Simulation summary

face-centered cubic Co(110) slab, 5.0 Å film / DFT-PBE / average nearest-neighbour interatomic distance: 2.399 Å / z_max − z_min of the slab's atomic positions: 3.450 Å / minimum atomic pair distance r_min: 2.399 Å